DFT results

Task: estimate the hybrid DFT (HSE06) result for RbNaAg₂Se₂ in No. 12.
Answer: mean distance from the Na site to its 2 nearest neighbours 2.826 Å

Task: estimate the DFT-PBEsol result for TlNaCdS2 in P2/c.
Answer: mean distance from the Na site to its 2 nearest neighbours 2.612 Å